DFT results

Q: What does DFT-r2SCAN give for O6PbSrTe (P312) ([0001]–[11-20] shear strain: +1.5%)?
A: The softest optical mode frequency at q = 0 (negative if unstable) is 88.28 cm-1, the relative permittivity ε_r (electronic contribution, averaged over directions) is 3.627 and the isotropically averaged refractive index n(λ → ∞) is 1.905.

Q: What does MACE-MPA-0+D3(BJ) (machine-learned potential) give for S4Se2Sn2Zr (P3m1)?
A: The softest optical mode frequency at q = 0 (negative if unstable) is 21.34 cm-1.

Task: estimate the DFT-PBEsol result for NbRu2Zn (Fm-3m) (at 10 GPa).
Answer: softest optical mode frequency at q = 0 (negative if unstable) 194.6 cm-1

Q: What does DFT (LDA) give for Heusler TiFe2Sn (Fm-3m)?
A: The softest optical mode frequency at q = 0 (negative if unstable) is 238.1 cm-1.